Computed values

Task: estimate the r²SCAN result for trigonal Li2SrPbSb2 (P-3m1, trigonal).
Answer: hole mass (harmonic mean over directions) 0.256 m_e and median energy of the optical transitions 2.193 eV

Q: What does r²SCAN give for monoclinic Ca2WO5 (C2/c, monoclinic)?
A: The hole mass (harmonic mean over directions) is 2.094 m_e, the shear modulus (Hill average) is 62.79 GPa, the Young's modulus (Hill average) is 158.3 GPa, the highest zone-centre vibration of the computed cell is 904.8 cm⁻¹, the Poisson's ratio (Hill average) is 0.261 and the longitudinal speed of sound in a polycrystal is 5.971 km/s.

Q: What does optB86b-vdW give for tetragonal LiSr2AuO4 (P4/mmm, tetragonal)?
A: The hole mass (harmonic mean over directions) is 1.321 m_e.

Q: What does r²SCAN give for Ge3N2O3 (Cmcm) (remark: doubtful)?
A: The hole mass (harmonic mean over directions) is 0.878 m_e.

Task: estimate the r²SCAN result for rhombohedral Ga2AlB2As5 (R3m, rhombohedral).
Answer: hole mass (harmonic mean over directions) 0.188 m_e

Task: estimate the DFT-LDA result for monoclinic YSc2GaN4 (Pm, monoclinic).
Answer: hole mass (harmonic mean over directions) 0.577 m_e

Q: What does r2SCAN+D3(BJ) give for monoclinic In2Ga2TeSe2S (Cm, monoclinic)?
A: The hole mass (harmonic mean over directions) is 0.364 m_e, the highest zone-centre vibration of the computed cell is 287.5 cm⁻¹ and the energy of mixing from In4TeSe2S and Ga4TeSe2S in the Cm structure is 13.05 meV/atom.

Q: What does r²SCAN give for monoclinic BAl2As2Sb (Pm, monoclinic)?
A: The hole mass (harmonic mean over directions) is 0.233 m_e.

Task: estimate the r²SCAN result for rhombohedral BePb3STe3 (R3m, rhombohedral).
Answer: hole mass (harmonic mean over directions) 0.375 m_e

Task: estimate the LDA (VWN) result for tetragonal Cs2SrF4 (I4/mmm, tetragonal) (remark: doubtful).
Answer: hole mass (harmonic mean over directions) 4.390 m_e

Task: estimate the SCAN+rVV10 result for cubic TaRuP (F-43m, cubic).
Answer: hole mass (harmonic mean over directions) 0.601 m_e

Task: estimate the GGA-PBEsol result for rhombohedral Cs4HgP2 (R-3m, rhombohedral).
Answer: hole mass (harmonic mean over directions) 1.058 m_e, shear modulus (Hill average) 6.51 GPa, Young's modulus (Hill average) 16.98 GPa, elastic constant C11 24.31 GPa and elastic constant C12 10.10 GPa

Q: What does r²SCAN give for monoclinic CsGeF3 (P21/m, monoclinic) (remark: doubtful: two programs disagree under PBEsol)?
A: The hole mass (harmonic mean over directions) is 1.883 m_e.

Q: What does DFT-LDA give for tetragonal MgCd2ZnSe4 (P-42m, tetragonal)?
A: The hole mass (harmonic mean over directions) is 0.252 m_e.

Task: estimate the r²SCAN result for cubic GaB3N4 (P-43m, cubic).
Answer: hole mass (harmonic mean over directions) 0.641 m_e, highest zone-centre vibration of the computed cell 1035 cm⁻¹ and energy of mixing from BN and GaN in the F-43m structure 347.3 meV/atom

Q: What does MS0 give for CaAg2Se2 (I4/mmm) (remark: doubtful)?
A: The hole mass (harmonic mean over directions) is 0.371 m_e.